Simulation summary

indium nitride (space group P6₃mc), S replacing N at the I1 fault, (0001) plane,, charge +1 by HSE06 on r2SCAN geometries (remark: not checked against measurements) => dopant segregation energy at the site closest to the fault plane, taken from the side of the polar fault with the lower dopant energy, negative values meaning segregation is favored 0.006 eV, dopant segregation energy at the most favorable site near the fault, taken from the side of the polar fault with the lower dopant energy, negative values meaning segregation is favored -0.034 eV
N in place of one Ni atom 1.4 Å below the Al-terminated NiAl(100) surface, N relaxes off the site by r2SCAN+rVV10 on rescaled rev-vdW-DF2 geometries (remark: the same calculation in rev-vdW-DF2 missed its lab check on pure metals) => segregation energy ΔE_seg referenced to a like site 4.3 Å beneath the surface (negative values favour this site) -2.68 eV